Task: estimate the r²SCAN result for the (10-10) surface of W2Ta [P-3m1] (7.9 Å film) (remark: doubtful: it includes the strain energy of another functional's geometry).
Answer: surface energy 3.62 J/m²

Q: What does LDA give for Al2O3(11-20) surface [R-3] (9.6 Å film) (remark: doubtful: it includes the strain energy of another functional's geometry)?
A: The surface energy is 2.26 J/m².
Measurements on Al2O3 (phase not stated) find a mean surface energy of 0.905 J/m² (face).